Formula, Space group, System, Functional, Remark, Result
trigonal CaAl2Si2(10-11) slab, "P-3m1, trigonal", slab: large, r²SCAN, -, NH3 adsorption energy using the regularized-restored SCAN (r²SCAN) functional -0.96 eV
L21 Co2MnAl(210) slab, -, -, r²SCAN, -, surface energy 2.4 J m⁻²
tetragonal CdZn4TeSe4, "I-4m2, tetragonal", -, r²SCAN+rVV10, -, cell volume per atom 25 Å3/atom
orthorhombic BaCd2O3, "Pmmn, orthorhombic", -, HSE, -, magnetization M 0.0 μ_B/atom
MgZnO2, P3m1, Cu on Zn's site, "the study of a defect (r²SCAN, against HSE06's band edges)", -, "E_form (mid-gap Fermi level, growth conditions favoring the defect) 0.87 eV"
tetragonal Ti7WAl24, "P4/mmm, tetragonal", -, r²SCAN, -, formation energy from the elements -0.4 eV/atom
rhombohedral Hf2ZrC2(01-15) slab, "R-3m, rhombohedral", -, r²SCAN, -, surface energy 2.0 J m⁻²
hexagonal La3CSb, "P63/mmc, hexagonal", -, r²SCAN, -, calculated band gap E_g 0.0 eV
cubic spinel CdIn2O4, -, -, r²SCAN, -, calculated band gap E_g 1.6 eV
monoclinic BaC2O2N4·3H2O(100) slab, "P21/c, monoclinic", -, "DD-RSH-CAM, as a correction to r²SCAN+rVV10", about 0.7 eV more on a face of like energy, ionization energy (IE) calculated with the DD-RSH-CAM hybrid functional 8.00 eV; DD-RSH-CAM electron affinity -0.12 eV
tetragonal Th4Si3S, "I4/mmm, tetragonal", -, r²SCAN, -, calculated density 8.10 g/cm³; E_hull (compound itself excluded from the hull) -10 meV per atom; E_coh per atom 6.19 eV/atom; total density of states (TDOS) at E_F 0.41 per eV per atom
orthorhombic PtAl16Ti7O40, "Fmm2, orthorhombic", -, HSE, -, calculated band gap E_g 3.5 eV
monoclinic Cs2Mg2Te3, "C2/m, monoclinic", -, DD-RSH-CAM with spin-orbit coupling, -, calculated E_g^dir − E_g (DD-RSH-CAM) 0.05 eV
monoclinic Cu2SnSe2S, "Cc, monoclinic", -, "the study of doping limits (r²SCAN, against HSE06's band edges)", -, p-type doping limit above the VBM -0.44 eV
hexagonal CeNi2Al3, "P6/mmm, hexagonal", -, r²SCAN, -, formation energy from the elements -0.6 eV/atom
tetragonal Ti4VSiSb2, "I4/mcm, tetragonal", -, r²SCAN+rVV10, -, formation energy from the elements -0.7 eV/atom